DFT results

r²SCAN gives a random alloy of Hf2Ge0.5Si0.5 (space group I4/mcm) an energy of formation of -0.75 eV/atom.